Crystal, Symmetry, System, Theory, Theoretical bandgap [eV]
calcium metagermanate wollastonite, P-1, biaxially strained by +1.6% in the (001) plane, DFT-r2SCAN, 4.07
MgBeSi2P4, I-4, -, PBEsol0, 2.49